| formula | symmetry | case | functional | remark | result |
|---|---|---|---|---|---|
| Ti6Ge2Pt | P-62m | on the lattice of Ti6Ge2Si | r²SCAN-L | - | density of states N(E) averaged over approximately EF ± 0.2 eV 1.286 states/eV per atom |
| NiAl2 | C2/m | - | PBEsol | - | density of states N(E) averaged over approximately EF ± 0.2 eV 0.420 states/eV per atom |
| Pt5AuP | P4/mmm | - | SCAN | - | density of states N(E) averaged over approximately EF ± 0.2 eV 0.673 states/eV per atom |
| TaCo4Al5 | P4/mmm | -0.5% biaxial strain in the (001) plane | PBEsol | - | density of states N(E) averaged over approximately EF ± 0.2 eV 0.473 states/eV per atom; strain energy 0.612 meV per atom; ⟨σ∥⟩ (tension positive) -1.591 GPa |
| PuPt | R-3m | - | PBEsol+SOC | not the ground state | density of states N(E) averaged over approximately EF ± 0.2 eV 2.239 states/eV per atom; largest atomic spin magnetic moment 3.253 μB; largest absolute orbital contribution to an atom's magnetic moment 1.054 μB; total-energy difference E − E_Cmcm 352.8 meV per atom |
| Heusler TiRu2Ga | Fm-3m | - | r²SCAN+SOC | - | density of states N(E) averaged over approximately EF ± 0.2 eV 0.822 states/eV per atom |
| Hf3Sc3CoSb2 | P-62m | - | r²SCAN | - | density of states N(E) averaged over approximately EF ± 0.2 eV 1.228 states/eV per atom |
| Pd2Se | P63/mmc | - | N12-SX | - | density of states N(E) averaged over approximately EF ± 0.2 eV 0.407 states/eV per atom |
| Nb4Ga3 | P6/mmm | +1% uniaxial strain along [1-100] | AM05 | - | density of states N(E) averaged over approximately EF ± 0.2 eV 0.853 states/eV per atom |
| Nd2Ru2Al2C | C2/m | - | HSE03 | - | density of states N(E) averaged over approximately EF ± 0.2 eV 0.449 states/eV per atom; electron spin polarization in an energy window around EF -1.44 %; largest atomic spin magnetic moment 3.007 μB |
| Ca2Au2Ag3 | C2/m | - | optB86b-vdW | - | density of states N(E) averaged over approximately EF ± 0.2 eV 0.300 states/eV per atom |
| Mg2ScWO6 | R3 | - | PBEsol | - | density of states N(E) averaged over approximately EF ± 0.2 eV 0.656 states/eV per atom |
| VPtSe3Te | Pm | - | r²SCAN+D3(BJ) | - | density of states N(E) averaged over approximately EF ± 0.2 eV 0.127 states/eV per atom; electron spin polarization in an energy window around EF 16.84 %; largest atomic spin magnetic moment 1.369 μB |
| Lu2AuCu | Pmc21 | - | r²SCAN+D3(BJ) | - | density of states N(E) averaged over approximately EF ± 0.2 eV 0.699 states/eV per atom |
| Hf6CuTe2 | P-62m | - | r²SCAN | - | density of states N(E) averaged over approximately EF ± 0.2 eV 0.419 states/eV per atom |
| TaMn2P2 | I4/mmm | - | BLYP | - | density of states N(E) averaged over approximately EF ± 0.2 eV 0.974 states/eV per atom |
| Sc2FeAl4Si2 | I4/mmm | - | MS-PBEl | - | density of states N(E) averaged over approximately EF ± 0.2 eV 0.442 states/eV per atom |
| CSc2 | P-3m1 | - | LDA+SOC | - | density of states N(E) averaged over approximately EF ± 0.2 eV 0.946 states/eV per atom; avg. Fermi velocity vF 2.069 10⁵ m/s |
| Ta7W | C2/m | +6.75% shear strain between [010] and [001] | PBEsol | - | density of states N(E) averaged over approximately EF ± 0.2 eV 1.138 states/eV per atom; strain energy 17.98 meV per atom; shearing stress 4.917 GPa |
| SbB2NAs2 | Imm2 | - | HSE06 | - | density of states N(E) averaged over approximately EF ± 0.2 eV 0.163 states/eV per atom |
| MoPt4 | I4/m | -1.2% biaxial strain in the (001) plane | r²SCAN | - | density of states N(E) averaged over approximately EF ± 0.2 eV 0.879 states/eV per atom; strain energy 5.440 meV per atom; ⟨σ∥⟩ (tension positive) -4.816 GPa |
| Cd5Cu | Pmmm | - | r²SCAN | - | density of states N(E) averaged over approximately EF ± 0.2 eV 0.273 states/eV per atom; total-energy difference E − E_P4/mmm -10.52 meV per atom |
| FeCo2Sn | P4/mmm | +1.6% biaxial strain in the (001) plane | r²SCAN | - | density of states N(E) averaged over approximately EF ± 0.2 eV 0.218 states/eV per atom; avg. Fermi velocity vF 6.990 10⁵ m/s; electron spin polarization in an energy window around EF 34.23 %; largest atomic spin magnetic moment 3.180 μB; strain energy 5.017 meV per atom; ⟨σ∥⟩ (tension positive) 3.886 GPa |
| YAg5 | C2/m | - | HISS+SOC | - | density of states N(E) averaged over approximately EF ± 0.2 eV 0.348 states/eV per atom |
| molybdenum mononitride | P63/mmc | +3% shear strain between [0001] and [11-20] | PBEsol | - | density of states N(E) averaged over approximately EF ± 0.2 eV 0.387 states/eV per atom; strain energy 6.560 meV per atom; shearing stress 7.138 GPa |
| RuGe | P6/mmm | on the lattice of FeGe | PBEsol+SOC | - | density of states N(E) averaged over approximately EF ± 0.2 eV 1.175 states/eV per atom; largest atomic spin magnetic moment 0.313 μB; largest absolute orbital contribution to an atom's magnetic moment 0.012 μB |
| ordered Ga0.25In0.75N | Imm2 | - | revTPSS | - | density of states N(E) averaged over approximately EF ± 0.2 eV 0.066 states/eV per atom |
| NaInAs | C2/m | - | TM | - | density of states N(E) averaged over approximately EF ± 0.2 eV 0.064 states/eV per atom |
| Nb4PbGaC2 | P-6m2 | - | v2-sregTM | - | density of states N(E) averaged over approximately EF ± 0.2 eV 0.463 states/eV per atom |
| NbAg | P4/mmm | - | PBEsol | - | density of states N(E) averaged over approximately EF ± 0.2 eV 0.895 states/eV per atom; avg. Fermi velocity vF 5.541 10⁵ m/s |
| BaYPdNiO5 | P4mm | at 7.5 GPa | r²SCAN | - | density of states N(E) averaged over approximately EF ± 0.2 eV 0.250 states/eV per atom |
| AgSn | Cmcm | - | WC | - | density of states N(E) averaged over approximately EF ± 0.2 eV 0.376 states/eV per atom; avg. Fermi velocity vF 10.12 10⁵ m/s |